Calculated properties

Crystal & Case & Functional & Remark & Most positive stable charge state [e] \\
\hline
germanium & substitutional Al atom neighboring a substitutional Al atom & HSE06 & shallow levels aren't counted & 0 \\